Computed values

Li3TaSeS3 [R3m] was studied in r2SCAN+rVV10, where its electron effective mass in the ab plane equals 1.9 mₑ and its electron m* (∥ c) equals 1.8 mₑ. When MnS2 (hauerite, Pa-3) is measured, the bulk modulus is 76 GPa (powder, isothermal, static compression). Within DFT-r2SCAN, MnS2 [Pnnm] is found to have a volume scaling exponent of the magnetic moment of 0.84 and a bulk modulus (K) of 75.2 GPa.